Simulation summary

potassium lutetium sulfide (R-3m, #166), 300 K by r²SCAN => lattice thermal conductivity κ_L 5.0 W/(m·K), κ_L (isotopically pure) 5.0 W/(m·K), lattice contribution to the thermal conductivity with 100 nm grains 3.4 W/(m·K), phonon thermal diffusivity 3.2 mm²/s, heat capacity at constant volume (C_v) 1.57 MJ/(m³ K), specific-heat-weighted anharmonic phonon linewidth in percent of frequency 1.7
δ-rubidium lead triiodide by r2SCAN+rVV10 => phonon free energy at 50 K 8 meV per atom, phonon free energy at 100 K -4 meV per atom, phonon free energy at 200 K -46 meV per atom, phonon free energy at 298 K -100 meV per atom, phonon free energy at 600 K -310 meV per atom, phonon free energy at 1000 K -649 meV per atom
cadmium sulphide (R3m, #160), 300 K by r2SCAN+rVV10 => frequency at 50% cumulative lattice thermal conductivity 38 cm-1, frequency at 90% cumulative lattice thermal conductivity 75 cm-1
Ca4EuO(BO3)3 (Cm) by r2SCAN and HSE06 => largest thickness-shear coupling k² 12.2 %, largest effective e_31 of a substrate-clamped film 0.81 C/m², maximum thin-film energy harvesting figure of merit 6.0 GPa
LaNiZn (P-62m) by r²SCAN => SC gap 0.89 meV, relative spread of the superconducting gap 23 %, superconducting London penetration depth 75 nm, coherence length 44 nm, renormalized Sommerfeld coefficient γ_0(1 + λ_ep) 11 mJ/(K² mol of formula units), N_↑(E_F) + N_↓(E_F) 0.78 per eV per atom
scandium vanadate (Cmcm, #63), 300 K by r²SCAN => size of cubic forces relative to harmonic forces in per cent for classical thermal motion 14, percentage contribution of four-phonon processes to the scattering of heat-carrying phonons 7, coherences' conductivity κ_C as a percentage of total lattice thermal conductivity 3
LuO2Rb (R-3m, #166), 300 K by r²SCAN => median heat-carrier speed in the most thermally conductive direction 1.9 km/s, median τ of heat-carrying phonons along the κ_max direction 9.1 ps
ordered MoSe0.5S1.5 (P3m1, #156) by HSE06 + spin-orbit coupling => intrinsic Seebeck coefficient at 600 K with DOS scattering 163 μV/K, intrinsic Seebeck coefficient at 900 K with DOS scattering 108 μV/K